Simulation summary

Cs8Mg4Sb3AsI4 (P1, triclinic) was studied in DFT-LDA, where its average distance from Sb to its 2 nearest neighbors equals 2.712 Å.